Simulation summary

| formula | symmetry | functional | remark | relative total energy (Pmmn phase taken as zero) [meV per atom] |
|---|---|---|---|---|
| Au2CuIn | Fm-3m | optB88-vdW | doubtful: it includes the strain energy of another functional's geometry | 22.63 |